DFT results

Task: estimate the r2SCAN result for Ga6As5Sb in Pmm2.
Answer: lowest Γ-point phonon frequency excluding acoustic modes (imaginary reported as negative) 53.13 1/cm, average lattice thermal conductivity at 300 K 25.31 W/(m K) and Tr(κL)/3 at 300 K with zero isotopic mass variance 25.80 W/(m K)